First-principles data

DFT (r2SCAN) predicts that V5MoRu4 (space group P4/mmm, No. 123) has a formation energy per atom of -0.3 eV atom⁻¹.
DFT (r2SCAN) gives Tm3PbC (space group Pm-3m, No. 221) a formation energy per atom of -0.7 eV atom⁻¹.
DFT (r2SCAN) gives HfZrFeSi2 (space group C2/m) a formation energy per atom of -0.8 eV atom⁻¹.
r2SCAN+U+rVV10 predicts that CuMnBr5 (space group C2/c, No. 15) has a formation energy per atom of -0.6 eV atom⁻¹.